Simulation summary

formula & symmetry & functional & V/N [Å³/atom] \\
\hline
Bi2OSCl2 & P-4m2 & SevenNet-l3i5 (machine-learned potential) & 22 \\